CsIn5S8 [C2/m], (201) surface by r²SCAN → surface energy 0.22 J/m^2